crystal & symmetry & system & method & remark & ionization potential [eV] & lab value \\
\hline
orthorhombic In2Al3P3As2 & Imm2 & (0 1 0)-oriented surface, 8.1 Å slab & r2SCAN+D3(BJ)-ATM & - & 5.35 & - \\
BeGeN2 & - & (110)-oriented film, ~7 Å thick, indexed on the ordered crystal's axes, outermost Be replaced by Cd & mTASK & - & 3.64 & - \\
Cs3BAs2 & C2/c & (110) surface, 13.5 Å film & EV93 & - & 2.19 & - \\
rhombohedral Sr2NH & R-3m & (11-20)-oriented surface, 13.2 Å slab & r2SCAN meta-GGA & - & 2.45 & - \\
BaMgO2 & Pnma & (010) surface, 6.9 Å film & DFT-LDA & doubtful: the cells may differ in a second way, such as a distortion that only some of them made, so their differences needn't come from the stated change & 4.54 & - \\
tetragonal ThNAt & P4/nmm & atomically thin sheet, 3-layer slab & MS0 & - & 5.69 & - \\
YInSnBr6 & P312 & (11-20) surface, 7.4 Å film & HSE06 hybrid DFT & - & 6.54 & - \\
AlAs & - & (1 1 0)-oriented surface, 12.1 Å slab & PBEsol+D3(BJ) & - & 5.33 & AlAs (F-43m): ionisation energy 6 eV \\
monoclinic InAlS2 & C2/m & (1 1 0)-oriented surface, 15.2 Å slab & r2SCAN meta-GGA & - & 5.04 & - \\
monoclinic TlAu3O6 & C2/m & atomically thin sheet, layer number N = 1 & MS-B86bl & - & 6.37 & - \\
tetragonal Pb2SSe & I41/amd & (1 0 1)-oriented surface, 10.7 Å slab & DFT-LDA & - & 4.76 & - \\
CdGaNO & Pca21 & (110) surface, 8.9 Å film & DFT-LDA & - & 5.72 & - \\